Formula, Case, Functional, Remark, Quadrupole coupling C_Q of ⁷¹Ga [MHz]
amorphous-phase InGaZnO4, "Ga atom (bonded to 5 O; 3.93 Å from the defect) at an O vacancy (charge 0; the missing O was bonded to 2 In and 1 Zn; nearest metals Zn at 1.7 Å, In at 1.8 Å, In at 2.2 Å, Zn at 2.7 Å and Zn at 3.1 Å)", LAK on r²SCAN geometries, such values missed their lab check; a learned potential made the glass, -16.1